According to DFT (PBE), LaPt₅ (space group P6/mmm) has a theoretical electronic band gap of 0.00 eV. Measurements on it find a band gap of 0 eV (CaCu5 type, a metal, no gap).